According to r2SCAN meta-GGA, monoclinic CdZnGa$_3$As$_3$S$_2$ [Cm] has a net magnetization of 0.0 μB/atom.